With ωB97M-V//ωB97X-D3(BJ), we obtain for the gas-phase dissociative ionization e⁻ + GeMeBr2 → GeBr2⁺ + CH3 + 2 e⁻ (remark: not checked against measurements) a thermochemical threshold energy at 0 K of 10.92 eV.
With B2GP-PLYP-D3(BJ)//ωB97X-D3(BJ), we obtain for the gas-phase dissociative ionization e⁻ + MoOCl(NMe2) → MoO(NMe2) + Cl⁺ + 2 e⁻ (remark: not checked against measurements; a ground state's spin is unsure) a thermochemical threshold energy at 0 K of 17.38 eV.
With B2GP-PLYP-D3(BJ)//ωB97X-D3(BJ), we obtain for polar dissociation of Si$_2$Br$_6$(g) to SiBr$_3$⁺ + SiBr$_3$⁻ by electron collision (parent molecule: hexabromodisilane) (remark: not checked against measurements) a thermochemical threshold energy at 0 K of 7.68 eV.
Calculations on the electron-induced ionization and fragmentation of an isolated SF$_4$Cl molecule into a weakly bound SF$_3$Cl⁺ complex and atomic fluorine (2 outgoing electrons) with CCSD(T)//ωB97X-D3(BJ) (remark: not checked against measurements) yield a thermochemical threshold energy at 0 K of 12.13 eV.
With ωB97M-V//ωB97X-D3(BJ), we obtain for the gas-phase dissociative electron attachment e⁻ + ZrCl4(PMe3) → ZrCl4⁻ + PMe3 (remark: not checked against measurements) a thermochemical threshold energy at 0 K of -0.67 eV.
Calculations on the gas-phase dissociative electron attachment e⁻ + PdH(acac) → Pd(acac) + H⁻ (acac: acetylacetonato) with B2GP-PLYP-D3(BJ)//ωB97X-D3(BJ) (remark: not checked against measurements) yield a thermochemical threshold energy at 0 K of 1.71 eV.
With CCSD(T)//ωB97X-D3(BJ), we obtain for the gas-phase dissociative ionization e⁻ + Hacac → CH3C(OH)CHCO⁺ + CH3 + 2 e⁻ (parent molecule: acetylacetone (enol)) a thermochemical threshold energy at 0 K of 10.05 eV.
Calculations on the gas-phase dissociative ionization e⁻ + PbMe → Pb + CH3⁺ + 2 e⁻ with r2SCAN-D4//ωB97X-D3(BJ) (remark: not checked against measurements; an atom's spin-orbit lowering may be too small) yield a thermochemical threshold energy at 0 K of 11.61 eV.
Calculations on the gas-phase dissociative electron attachment e⁻ + HfCpF → HfCp⁻ + F with PBE0-D3(BJ)//ωB97X-D3(BJ) (remark: not checked against measurements) yield a thermochemical threshold energy at 0 K of 6.33 eV.
Calculations on the gas-phase dissociative ionization e⁻ + SnCl3(NHtBu) → SnCl3⁺ + NHtBu + 2 e⁻ with B2GP-PLYP-D3(BJ)//ωB97X-D3(BJ) (remark: not checked against measurements) yield a thermochemical threshold energy at 0 K of 11.60 eV.
With B2GP-PLYP-D3(BJ)//ωB97X-D3(BJ), we obtain for the gas-phase ion-pair formation e⁻ + GaCpMe → GaMe⁺ + Cp⁻ + e⁻ (remark: not checked against measurements) a thermochemical threshold energy at 0 K of 7.25 eV.
Calculations on the gas-phase electron-impact dissociative ionization SbBr$_2$(NH$_2$) + e⁻ → Br⁺ + SbBr(NH$_2$) + 2e⁻ with r2SCAN-D4//ωB97X-D3(BJ) (remark: not checked against measurements) yield a thermochemical threshold energy at 0 K of 14.74 eV.
Calculations on the gas-phase dipolar dissociation e⁻ + Ir(SiH$_3$)(CO)$_4$ → Ir(CO)$_4$⁻ + SiH$_3$⁺ + e⁻ with r2SCAN-D4//ωB97X-D3(BJ) (remark: not checked against measurements) yield a thermochemical threshold energy at 0 K of 8.01 eV.
With CCSD(T)//ωB97X-D3(BJ), we obtain for the gas-phase ion-pair formation e⁻ + SeMeCl → SeCl⁻ + CH3⁺ + e⁻ (remark: not checked against measurements) a thermochemical threshold energy at 0 K of 9.96 eV.
Calculations on the gas-phase dissociative electron attachment e⁻ + GeMe3(NHtBu) → GeMe3 + NHtBu⁻ with B2GP-PLYP-D3(BJ)//ωB97X-D3(BJ) (remark: not checked against measurements) yield a thermochemical threshold energy at 0 K of 2.84 eV.
Calculations on the gas-phase dissociative electron attachment e⁻ + BCl2(OtBu) → BCl(OtBu)⁻ (as loosely held pieces) + Cl with ωB97M-V//ωB97X-D3(BJ) (remark: not checked against measurements) yield a thermochemical threshold energy at 0 K of 3.75 eV.
Calculations on the gas-phase dissociative ionization e⁻ + CH2(SiMe3)2 → CH2SiMe3 + SiMe3⁺ + 2 e⁻ (parent molecule: bis(trimethylsilyl)methane) with r2SCAN-D4//ωB97X-D3(BJ) (remark: not checked against measurements) yield a thermochemical threshold energy at 0 K of 9.90 eV.
Calculations on the gas-phase dissociative ionization e⁻ + CuClBr → CuBr⁺ + Cl + 2 e⁻ with r2SCAN-D4//ωB97X-D3(BJ) (remark: not checked against measurements; the double hybrid and the other functionals disagree) yield a thermochemical threshold energy at 0 K of 12.61 eV.
Calculations on the gas-phase dissociative ionization e⁻ + GeCpCl3 → GeCl3⁺ + Cp + 2 e⁻ with B2GP-PLYP-D3(BJ)//ωB97X-D3(BJ) (remark: not checked against measurements) yield a thermochemical threshold energy at 0 K of 11.16 eV.
Calculations on AlBrI⁺ formation from gas-phase AlBrI$_2$ (e⁻ + AlBrI$_2$ → AlBrI⁺ + I + 2e⁻) with PBE0-D3(BJ)//ωB97X-D3(BJ) (remark: not checked against measurements) yield a thermochemical threshold energy at 0 K of 10.76 eV.
With B2GP-PLYP-D3(BJ)//ωB97X-D3(BJ), we obtain for the gas-phase ion-pair formation e⁻ + SiCl3(StBu) → SiCl3⁻ + StBu⁺ (rearranged) + e⁻ (remark: not checked against measurements) a thermochemical threshold energy at 0 K of 7.22 eV.
With B2GP-PLYP-D3(BJ)//ωB97X-D3(BJ), we obtain for the gas-phase electron-impact dissociative ionization CHClBrI + e⁻ → I⁺ + CHClBr + 2e⁻ (remark: this method's mean absolute error is over its lab check's limit) a thermochemical threshold energy at 0 K of 12.15 eV.
Calculations on the gas-phase dissociative electron attachment e⁻ + AcOMe → CH3OC(O)CH2 + H⁻ (parent molecule: methyl acetate) with r2SCAN-D4//ωB97X-D3(BJ) (remark: not checked against measurements) yield a thermochemical threshold energy at 0 K of 3.27 eV.
With r2SCAN-D4//ωB97X-D3(BJ), we obtain for the gas-phase dissociative electron attachment e⁻ + MoEtCl4 → MoCl4⁻ + C2H5 (remark: not checked against measurements) a thermochemical threshold energy at 0 K of -1.63 eV.